First-principles data

At the optB88-vdW on rev-vdW-DF2 geometries level, an ordered monolayer of the alcohol C10H5F17O (R-OH → RO* + ½ H2, R = 1H,1H,2H,2H-perfluorodecyl) on pristine Cu(100) (2.25 molecules per nm², 1 per cell) (remark: not checked against measurements) shows a reaction energy per molecule (from the uncoated surface and the gas, negative if favourable) of -1.56 eV. At the RPBE level, Ga2O3 in C2/m (β-gallia-type structure, axes b < c < a, β = 104°, in uniaxial strain normal to (010), lateral lattice held) (remark: not checked against measurements; in r2SCAN an instability sets in before the peak) shows an ideal strength in uniaxial strain (first peak of the true stress) of 26.6 GPa and an engineering tensile strain at the peak stress of 19.6 %. According to hybrid DFT (HSE06), a pair made of Be at the Si position and N at the C position in 4H-silicon carbide in P63mc (4H polytype, charge 0, spin 1/2, on the hexagonal site of C and the hexagonal site of Si, about Cs symmetry, nucleus: Be with 2 C at 1.81 to 1.82 Å and 1 N at 1.89 Å, part of the defect, 2.22 Å from the atom with the most spin) (remark: the sign means little, as η is near 1) has a quadrupole coupling eQVzz/h of ⁹Be of 1.34 MHz and a field-gradient asymmetry η of 0.93. According to LAK on r2SCAN geometries, an O atom (bonded to 2 In and 2 Zn; 2.74 Å from the defect) at an O vacancy holding one H (charge -1; as H on metal; the missing O was bonded to 1 In, 1 Ga and 2 Zn; nearest metals In at 1.6 Å, Ga at 1.6 Å, Zn at 2.5 Å, Ga at 2.9 Å and Zn at 2.9 Å) in In-Ga-Zn oxide (amorphous, 1:1:2 metal atomic ratio) (remark: such values missed their lab check; a learned potential made the glass; metals trap two of the electrons, and in HSE06 such forms are almost never as stable as charge +1) has a quadrupole coupling C_Q of ¹⁷O of 1.43 MHz.